First-principles data

Al3AsSb2 (P3m1), neutral Al vacancy (site 3 of 6), 48-atom cell / PBE (remark: doubtful: the moment doesn't fit the electron count, so bands are partly filled on this k-mesh) / calculated gap between filled and empty levels 0.000 eV
Mn$_{4}$SSe$_{7}$ (R3), neutral Mn vacancy (VMn) (next to 6 Se), 24-atom cell, chemical potentials of the pure elements / PET-OMat-S (machine-learned potential) / defect formation energy 1.62 eV
Ta$_{3}$Nb (Fm$\bar{3}$m), neutral Ta antisite on the Nb site (TaNb), periodic cell with 32 atoms / PBEsol / mean outward shift of the defect site's first shell of neighbours 0.008 Å / largest shift of a host atom 0.017 Å
(1 1 0)-oriented half-Heusler TiNiSi surface, thickness t = 7.8 Å / PBE (remark: doubtful: the gap is so narrow that the bands may be crossed or inverted) / calculated smallest direct gap 0.183 eV
(11$\bar{2}$0)-oriented RuCoAl$_{4}$ surface (R$\bar{3}$m), thickness t = 6.1 Å / PBE / surface energy 1.47 J/m2
chalcopyrite magnesium silicon arsenide / PET-OMat-S (machine-learned potential) / shear modulus (Hill average) 29.02 GPa / Young's modulus (Hill average) 74.53 GPa / elastic constant C11 91.97 GPa / elastic constant C12 41.68 GPa / elastic constant C13 45.89 GPa / elastic constant C33 70.39 GPa
α-GeSe (Pnma), sheet, 3 layers / rev-vdW-DF2 / cleavage energy 0.50 J/m2
GaAlAsSb (R3m), neutral Al vacancy, under +0.8% of biaxial strain in the (0001) plane (on the ordered crystal's own axes), 28-atom cell / r2SCAN (remark: doubtful: the moment doesn't fit the electron count, so bands are partly filled on this k-mesh) / net spin moment of the cell 0.756 μB / largest spin moment on one atom 0.160 μB
rock-salt AgCl (Fm-3m) / PET-OMAD-S (machine-learned potential) / bulk modulus 53 GPa; vs measured: bulk modulus 44 GPa
NbWSe$_{4}$ (Cm), isolated sheet, 1L / PBE+D3(BJ) / energy of formation -0.58 eV/atom
β-trigermanium tetranitride (P6$_{3}$/m) / PET-OMAD-S (machine-learned potential) / elastic constant C44 64.47 GPa
Co$_{3}$NiGeSi$_{3}$ (Amm2) / PBEsol (remark: doubtful: the cell and its end members may not have kept one structure) / energy of mixing from Ni4GeSi3 and Co4GeSi3 in the Amm2 structure -11.72 meV/atom
Pt$_{5}$Cu$_{3}$Al$_{2}$ (C2/m) / PBEsol / energy of formation -0.44 eV/atom
w-boron nitride (P6$_{3}$mc), C-for-N substitution (CN), substituted fraction x = 1/18 / PBE / substitution energy 4.23 eV
(1 0 0)-oriented CoNiCu$_{2}$ surface (I$\bar{4}$m2), thickness t = 5.3 Å / PBEsol / surface energy 2.25 J/m2
PbZnSe$_{2}$ (R3m), isolated sheet, number of layers: 2 / PBE+D3(BJ) / ionization energy 5.65 eV